DFT results

Ta₂Mo (space group Fmmm), (001) face, film thickness 20.4 Å by PBEsol -> computed electronic band gap 0.00 eV